Computed values

| Compound | Space group | System | Functional | Remark | Static dielectric constant κ | measured |
|---|---|---|---|---|---|---|
| AsPO₄ | Cmcm, orthorhombic | - | PBEsol | - | 36.7 | - |
| cubic MgRbCl₃ | - | - | r2SCAN+D3(BJ)-ATM | - | 8.1 | - |
| In₂AlY₃O₉ | Cc, monoclinic | - | r²SCAN | - | 12.3 | - |
| BaAl2O4 | Ama2 | - | r2SCAN+D4 | - | 9.5 | - |
| Bi₄Se₃O₄ | Amm2, orthorhombic | - | PBEsol | doubtful | 94.9 | - |
| Ba₃SiSe₄O | R3m, rhombohedral | - | PBEsol | - | 13.3 | - |
| PtSrBaO₃ | C2/m, monoclinic | - | PBEsol | doubtful | 16.2 | - |
| Cd₃BeS₄ | P4̄3m, cubic | - | r2SCAN+D3(BJ)-ATM | - | 8.9 | - |
| chalcopyrite ZnGeP₂ | - | applied [100]–[001] shear of +3.38% | r2SCAN+D3(BJ) | - | 12.1 | unstrained ZnGeP2 (chalcopyrite, I-42d): static permittivity 11.48 |
| SnCd₂Cs₂Te₄ | C2/m, monoclinic | - | PBEsol | - | 22.3 | - |
| Ba2La2O2S3 | C2/m | - | PBEsol | doubtful: it relaxed to a cell whose proportions differ from the given one's by over 8% | 16.1 | - |
| CdZn₃Ca₂Se₂Te₄ | C2, monoclinic | - | PBEsol | doubtful | 10.2 | - |